Simulation summary

* SrLaNaSTe2 in Cmcm, orthorhombic: BLYP (remark: doubtful: it includes the strain energy of another functional's geometry) formation energy -1.66 eV per atom
* NiAs-type titanium(II) sulfide: LAK formation energy -1.46 eV per atom; vs measured: formation enthalpy -65 kcal/mol (298 K)